First-principles data

| crystal | space group | system | method | remark | result |
|---|---|---|---|---|---|
| Al7BN8 | Cm | Na_B center, an ordered alloy | r²SCAN with HSE06 band edges + a polaron self-interaction correction | - | ZPL (e⁻ capture at q = -1) 3.37 eV; relaxation energy for electron capture in charge state -1 0.70 eV; average vibrational quantum for electron capture by a centre of charge -1 84 meV; HR factor S, lower limit (e⁻ capture, charge state -1) 8.4; classical barrier height Eb for radiationless electron capture at defect charge -1 2.54 eV; spectral width of the emission at T = 300 K (e⁻ capture, initial q = -1) 0.59 eV |
| AlN | - | Ar_i center | r²SCAN with HSE06 band edges | the carriers may be the host's own; a lower state may be missing; not converged with the cell's size | ZPL (e⁻ capture at q = +1) 3.74 eV; relaxation energy for electron capture in charge state +1 1.01 eV; average vibrational quantum for electron capture by a centre of charge +1 86 meV; HR factor S, lower limit (e⁻ capture, charge state +1) 11.7; classical barrier height Eb for radiationless electron capture at defect charge +1 1.86 eV; spectral width of the emission at T = 300 K (e⁻ capture, initial q = +1) 0.72 eV |
| 2H-MoS2 | P63/mmc | Bi_Mo center | DD-RSH-CAM | this method missed its lab check on levels | ZPL (e⁻ capture at q = 0) 0.98 eV; relaxation energy for electron capture in charge state 0 0.03 eV; PL peak position for radiative electron capture by the 0 charge state 0.95 eV; spectral width of the emission at T = 300 K (e⁻ capture, initial q = 0) 0.09 eV |
| cubic perovskite SrTiO3 | - | Cu_i center | HSE | a lower state may be missing; this method missed its lab check on levels | ZPL (e⁻ capture at q = +3) 2.36 eV; relaxation energy for electron capture in charge state +3 1.12 eV; average vibrational quantum for electron capture by a centre of charge +3 81 meV; HR factor S, lower limit (e⁻ capture, charge state +3) 13.9; classical barrier height Eb for radiationless electron capture at defect charge +3 0.34 eV; PL peak position for radiative electron capture by the +3 charge state 1.24 eV |
| cubic diamond (C) | - | Pt_C center | r²SCAN with HSE06 band edges | - | ZPL (e⁻ capture at q = +1) 2.66 eV; relaxation energy for electron capture in charge state +1 0.30 eV; average vibrational quantum for electron capture by a centre of charge +1 84 meV; HR factor S, lower limit (e⁻ capture, charge state +1) 3.6; classical barrier height Eb for radiationless electron capture at defect charge +1 4.62 eV; spectral width of the emission at T = 300 K (e⁻ capture, initial q = +1) 0.39 eV |
| ZnInGaO4 | R3m | Bi_Ga center | HSE | - | ZPL (h⁺ capture at q = 0) 1.54 eV; reorganization energy for hole capture by the q = 0 defect 0.79 eV; avg. phonon energy (h⁺ capture at q = 0) 66 meV; Huang–Rhys factor (lower bound) for hole capture in the 0 charge state 12.0; classical barrier ΔEb for non-radiative hole capture in the 0 charge state 0.18 eV; peak emission energy Eem for hole capture at charge 0 (if radiative) 0.75 eV |
| cubic CeO2 | - | Mo_Ce center | HSE | - | ZPL (h⁺ capture at q = +1) 3.05 eV; reorganization energy for hole capture by the q = +1 defect 0.88 eV; avg. phonon energy (h⁺ capture at q = +1) 63 meV; Huang–Rhys factor (lower bound) for hole capture in the +1 charge state 14.0; classical barrier ΔEb for non-radiative hole capture in the +1 charge state 1.34 eV; peak emission energy Eem for hole capture at charge +1 (if radiative) 2.17 eV |
| GeSi3 | P-4m2 | Ni on Si's site, an ordered alloy, on the 1c site with 4 Si neighbours at a mean 2.36 Å | HSE | this method missed its lab check on levels | ZPL (e⁻ capture at q = 0) 0.49 eV; relaxation energy for electron capture in charge state 0 0.12 eV; average vibrational quantum for electron capture by a centre of charge 0 32 meV; HR factor S, lower limit (e⁻ capture, charge state 0) 3.7; classical barrier height Eb for radiationless electron capture at defect charge 0 0.29 eV; PL peak position for radiative electron capture by the 0 charge state 0.37 eV |
| tetragonal PbTiO3 | P4mm | Co_i center | HSE | a lower state may be missing; this method missed its lab check on levels | ZPL (h⁺ capture at q = +1) 2.07 eV; reorganization energy for hole capture by the q = +1 defect 0.71 eV; avg. phonon energy (h⁺ capture at q = +1) 43 meV; Huang–Rhys factor (lower bound) for hole capture in the +1 charge state 16.7; classical barrier ΔEb for non-radiative hole capture in the +1 charge state 0.65 eV; peak emission energy Eem for hole capture at charge +1 (if radiative) 1.36 eV |
| YAl3N4 | Cm | Sb_Y center, an ordered alloy | DD-RSH-CAM | a charge may not be stable | ZPL (h⁺ capture at q = +1) 3.12 eV; reorganization energy for hole capture by the q = +1 defect 1.18 eV; avg. phonon energy (h⁺ capture at q = +1) 61 meV; Huang–Rhys factor (lower bound) for hole capture in the +1 charge state 19.2; classical barrier ΔEb for non-radiative hole capture in the +1 charge state 0.80 eV; peak emission energy Eem for hole capture at charge +1 (if radiative) 1.94 eV |
| 2H-WS2 | P63/mmc | interstitial Fe | HSE | a lower state may be missing; this method missed its lab check on levels | ZPL (h⁺ capture at q = 0) 1.35 eV; reorganization energy for hole capture by the q = 0 defect 0.17 eV; avg. phonon energy (h⁺ capture at q = 0) 35 meV; Huang–Rhys factor (lower bound) for hole capture in the 0 charge state 5.1; classical barrier ΔEb for non-radiative hole capture in the 0 charge state 1.99 eV; peak emission energy Eem for hole capture at charge 0 (if radiative) 1.18 eV |
| h-BN | P63/mmc | interstitial Ni | HSE | a lower state may be missing; this method missed its lab check on levels | ZPL (h⁺ capture at q = 0) 2.99 eV; reorganization energy for hole capture by the q = 0 defect 0.90 eV; avg. phonon energy (h⁺ capture at q = 0) 90 meV; classical barrier ΔEb for non-radiative hole capture in the 0 charge state 1.21 eV; peak emission energy Eem for hole capture at charge 0 (if radiative) 2.09 eV; emission bandwidth at 300 K for hole capture by a center of charge 0 0.69 eV |
| 2H-WSe2 | - | Pd_W center | DD-RSH-CAM | - | ZPL (e⁻ capture at q = 0) 0.77 eV; relaxation energy for electron capture in charge state 0 0.06 eV; PL peak position for radiative electron capture by the 0 charge state 0.70 eV; spectral width of the emission at T = 300 K (e⁻ capture, initial q = 0) 0.13 eV |
| 2H-MoSe2 | P63/mmc | Si on Se's site | DD-RSH-CAM | - | ZPL (e⁻ capture at q = 0) 0.73 eV |
| GeAsSe | Pnna | Co_i center | HSE | a lower state may be missing; this method missed its lab check on levels | ZPL (e⁻ capture at q = +2) 1.45 eV; relaxation energy for electron capture in charge state +2 0.07 eV; PL peak position for radiative electron capture by the +2 charge state 1.37 eV; spectral width of the emission at T = 300 K (e⁻ capture, initial q = +2) 0.14 eV |
| β-SiC | - | Ba_Si center | DD-RSH-CAM | - | ZPL (h⁺ capture at q = 0) 1.47 eV; reorganization energy for hole capture by the q = 0 defect 0.45 eV; avg. phonon energy (h⁺ capture at q = 0) 73 meV; Huang–Rhys factor (lower bound) for hole capture in the 0 charge state 6.2; classical barrier ΔEb for non-radiative hole capture in the 0 charge state 0.56 eV; peak emission energy Eem for hole capture at charge 0 (if radiative) 1.01 eV |
| trigonal Te | - | Cr_i center | r²SCAN+rVV10 with HSE06 band edges | an unsure finite-size correction; a lower state may be missing; a charge may not be stable; this method missed its lab check on levels | ZPL (e⁻ capture at q = +2) 0.44 eV; relaxation energy for electron capture in charge state +2 0.16 eV; average vibrational quantum for electron capture by a centre of charge +2 8 meV; HR factor S, lower limit (e⁻ capture, charge state +2) 19.3; classical barrier height Eb for radiationless electron capture at defect charge +2 0.13 eV; spectral width of the emission at T = 300 K (e⁻ capture, initial q = +2) 0.21 eV |
| Ge | - | Au_Ge center | DD-RSH-CAM | an unsure finite-size correction; this method missed its lab check on levels | ZPL (e⁻ capture at q = 0) 0.39 eV |
| rhombohedral Sb2Te3 | R-3m | interstitial Ru | r²SCAN+rVV10 with HSE06 band edges | an unsure finite-size correction; a lower state may be missing; this method missed its lab check on levels | ZPL (e⁻ capture at q = +1) 0.22 eV; relaxation energy for electron capture in charge state +1 0.03 eV; spectral width of the emission at T = 300 K (e⁻ capture, initial q = +1) 0.09 eV |
| sellaite (MgF2) | - | Fe_Mg center | DD-RSH-CAM | this method missed its lab check on levels | ZPL (h⁺ capture at q = 0) 7.99 eV; reorganization energy for hole capture by the q = 0 defect 2.04 eV; avg. phonon energy (h⁺ capture at q = 0) 61 meV; Huang–Rhys factor (lower bound) for hole capture in the 0 charge state 33.1; classical barrier ΔEb for non-radiative hole capture in the 0 charge state 4.35 eV; peak emission energy Eem for hole capture at charge 0 (if radiative) 5.95 eV |
| B-Ta2O5 | C2/c | Al_Ta center | r²SCAN with HSE06 band edges | - | ZPL (e⁻ capture at q = -1) 3.49 eV; relaxation energy for electron capture in charge state -1 1.80 eV; average vibrational quantum for electron capture by a centre of charge -1 53 meV; HR factor S, lower limit (e⁻ capture, charge state -1) 33.9; classical barrier height Eb for radiationless electron capture at defect charge -1 0.39 eV; spectral width of the emission at T = 300 K (e⁻ capture, initial q = -1) 0.83 eV |
| wurtzite BeO | P63mc | interstitial Mo | r²SCAN with HSE06 band edges | a lower state may be missing; an unsure finite-size correction | ZPL (e⁻ capture at q = +2) 4.85 eV; relaxation energy for electron capture in charge state +2 1.17 eV; average vibrational quantum for electron capture by a centre of charge +2 102 meV; HR factor S, lower limit (e⁻ capture, charge state +2) 11.4; classical barrier height Eb for radiationless electron capture at defect charge +2 2.89 eV; spectral width of the emission at T = 300 K (e⁻ capture, initial q = +2) 0.83 eV |
| zinc-blende Ge0.5Si0.5 | - | Y_Ge center | HSE | not converged with the cell's size; a charge may not be stable; not checked against measurements | ZPL (e⁻ capture at q = 0) 0.86 eV; relaxation energy for electron capture in charge state 0 0.26 eV; average vibrational quantum for electron capture by a centre of charge 0 22 meV; HR factor S, lower limit (e⁻ capture, charge state 0) 12.0; classical barrier height Eb for radiationless electron capture at defect charge 0 0.34 eV; PL peak position for radiative electron capture by the 0 charge state 0.60 eV |
| rutile SnO2 | P42/mnm | Mn_Sn center | DD-RSH-CAM | this method missed its lab check on levels | ZPL (h⁺ capture at q = -1) 2.39 eV; reorganization energy for hole capture by the q = -1 defect 0.99 eV; avg. phonon energy (h⁺ capture at q = -1) 62 meV; Huang–Rhys factor (lower bound) for hole capture in the -1 charge state 16.0; classical barrier ΔEb for non-radiative hole capture in the -1 charge state 0.49 eV; peak emission energy Eem for hole capture at charge -1 (if radiative) 1.40 eV |